Simulation summary

## Cu7 Rh3(110) in C2/m, monoclinic, 3.5 Å thick film
HISS results
density of states within about 0.2 eV of the Fermi level: 0.310 states/eV per atom

## HfTe4 in P4/mcc, (110) surface, 18.4 Å film
vdW-DF-cx results
density of states within about 0.2 eV of the Fermi level: 0.233 states/eV per atom

## Cu1 Pd2 Zr1(001) in Pmmn, orthorhombic, 9.7 Å thick film
r2SCAN results
density of states within about 0.2 eV of the Fermi level: 0.544 states/eV per atom

## Mo6 Ta2 W1, (100)-oriented film, roughly 12 angstroms thick, using the ordered phase's crystallographic axes
rev-vdW-DF2 results
density of states within about 0.2 eV of the Fermi level: 0.646 states/eV per atom

## HfPd3, (0001) film, about 12 Å thick, with Ni for the outermost Pd
r2SCAN results
remark: doubtful: the average over energy may be far from the value at the Fermi level itself, and can even change the other way
density of states within about 0.2 eV of the Fermi level: 0.465 states/eV per atom

## Ga1 Y1 Zr2, (110)-oriented film, approximately 8 Å thick, indexed in the ordered unit cell, with Ta on the outermost Zr sites
PBEsol results
density of states within about 0.2 eV of the Fermi level: 1.351 states/eV per atom

## Au2 Bi1 Y2(100) in P4/mbm, tetragonal, 7.9 Å thick film
HSE12 results
density of states within about 0.2 eV of the Fermi level: 0.587 states/eV per atom

## Ta2W9Mo in P-3m1, (10-10) surface, 3.9 Å film
r²SCAN+D3(BJ)-ATM results
density of states within about 0.2 eV of the Fermi level: 0.756 states/eV per atom

## Cu3 Pt1(111) in Pm3̄m, cubic, 4.2 Å thick film
LDA results
remark: doubtful
density of states within about 0.2 eV of the Fermi level: 0.462 states/eV per atom

## Ni2 P1 Te2 in P6₃/mmc, hexagonal, free-standing 2D crystal, 3 ML
rVV10 results
density of states within about 0.2 eV of the Fermi level: 0.622 states/eV per atom

## Co1 Ru1 Y2(110) in Fm3̄m, cubic, 9.4 Å thick film
r2SCAN results
density of states within about 0.2 eV of the Fermi level: 0.642 states/eV per atom
spin polarisation near the Fermi level: -18.86 %
largest spin moment on one atom: 1.682 μB

## In1 Ir2 W1(110) in P4/mmm, tetragonal, 4.0 Å thick film
HSE06 results
density of states within about 0.2 eV of the Fermi level: 0.650 states/eV per atom

## Ag4 Ca1 Zn2(100) in I4/mmm, tetragonal, 10.4 Å thick film
r²SCAN+rVV10 results
remark: doubtful
density of states within about 0.2 eV of the Fermi level: 0.391 states/eV per atom

## Hf6 N5(110) in C2/m, monoclinic, 13.7 Å thick film
SOGGA results
density of states within about 0.2 eV of the Fermi level: 0.414 states/eV per atom

## CaIrP in P213, (001) surface, 12.3 Å film
r2SCAN results
density of states within about 0.2 eV of the Fermi level: 0.469 states/eV per atom

## Co3 Ru2 in Immm, orthorhombic
HISS results
density of states within about 0.2 eV of the Fermi level: 0.436 states/eV per atom
spin polarisation near the Fermi level: -21.31 %
largest spin moment on one atom: 1.970 μB